Simulation summary

Q: What does r²SCAN give for RbPuS4 (space group P4/nbm)?
A: The bandgap calculated with spin–orbit coupling (SOC) is 0.25 eV.

Q: What does HSE06 + spin-orbit coupling give for In2TeSe (space group P-6m2)?
A: The intrinsic Seebeck coefficient along the c axis at 900 K is 30 μV K⁻¹.

Task: estimate the r²SCAN result for intermetallic Ba3Sr (space group No. 63).
Answer: density of electronic states at ε_F 0.89 per eV per atom

Q: What does HSE give for a Hf–vacancy defect pair (Hf_Al–v_O) in θ-alumina (remark: Hf_Al–v_O(+3) is lower with its parts further apart)?
A: The binding energy E_b (positive means attraction) for p-type limit, E_F = E_v is -1.27 eV.

Q: What does r²SCAN give for the 197Au Mössbauer spectrum of RbNa2Au3P2 (space group R-3m)?
A: The quadrupole splitting ΔE_Q of Au is -5.03 mm/s, the main component V_zz of the EFG tensor at Au is -47.4 ×10²¹ V/m² and the Au quadrupolar asymmetry parameter η_Q is 0.03.

Task: estimate the r2SCAN with HSE06 band edges result for interstitial H (H_i) in yttrium aluminum fluoride YAlF6 (space group No. 225) (defect formation energy minimized over growth conditions).
Answer: E_form (E_F at midgap) 1.55 eV

Q: What does r2SCAN+rVV10 with HSE06 band edges give for cubic silicon(110) grown on cubic bismuth stannate (110)?
A: The CBO (Si relative to Bi2Sn2O7) is -0.13 eV.

Q: What does r²SCAN give for a randomly substituted solid solution of CuGa0.25Fe0.75S2 (space group No. 122)?
A: The mixing enthalpy ΔH_mix is 5.1 meV per atom, the interaction parameter Ω is 0.109 eV per shared site and the net spin moment m_s is 0.00 μB/atom.

Q: What does r²SCAN give for intermetallic Ti2Bi (space group No. 139)?
A: The phonon free energy at 200 K is 3 meV per atom.

Q: What does r2SCAN + spin-orbit coupling give for the thallium indium vanadium chloride Tl2InVCl6 (space group No. 2)?
A: The V orbital magnetic moment (spin quantization axis along [0.48 0.21 1]) is -0.035 μ_B and the V orbital magnetic moment (spin quantization axis along [−0.29 1 −0.39]) is -0.033 μ_B.

Task: estimate the r2SCAN + spin-orbit coupling result for n-type carriers in calcium scandium sulfide CaSc2S4 (space group No. 62).
Answer: peak τ-scaled power factor σS²/τ at 300 K under the constraint abs(S) ≥ 100 μV K⁻¹ 4.5 ×10¹⁰ W/(m K² s)

Task: estimate the r2SCAN+rVV10 result for tetragonal PZT 50/50 (110) [perovskite (100)]/cubic potassium magnesium fluoride (100).
Answer: interfacial dipole 1.63 eV

Task: estimate the G0W0@PBE result for copper zinc silicon sulfide (space group No. 31) (single point on the r2SCAN geometry).
Answer: calculated band gap 2.7 eV
In the lab, Cu2ZnSiS4 (Pmn21) shows a band gap of 3.25 eV (orthorhombic, wurtzite-derived).

Q: What does r2SCAN+rVV10 with HSE06 band edges give for β′-TaRu(101) on rhombohedral GST124(0001) (remark: this method failed a lab check: a barrier's change between two metals on one substrate)?
A: The electron injection barrier is 0.00 eV and the hole injection barrier is 0.13 eV.

Q: What does r²SCAN give for a neutral missing O atom (Va_O) in barium titanium vanadium oxide BaTiV2O8 (space group No. 164) (2d site at (1/3, 2/3, 0.03), O-rich limit)?
A: The ΔE_f is 4.6 eV.

Task: estimate the r²SCAN result for hemimorphite (Zn4Si2O7(OH)2·H2O) (remark: signs depend on the cell's orientation).
Answer: second harmonic generation (SHG) coefficient d31 0.06 pm/V